Task: estimate the rev-vdW-DF2 result for the reaction SiClN(C(CH3)(NCH3))(CH3)* → Me-amd* + SiCl* on Sc/Si-terminated ScSi(010) (axes c < a < b) (Me-amd: N,N'-dimethylacetamidinate) (remark: the barrier may be far too high, as the path may not begin at the reactant's lowest pose).
Answer: d(N–Si) at the transition state for the bond being cleaved 2.46 Å, ν‡ (magnitude of the imaginary frequency, fixed slab) 157 cm^-1, Q<sub>ads</sub>^TS (Bader, net) -1.45 e and zero-point vibrational energy correction to the forward reaction barrier 0.03 eV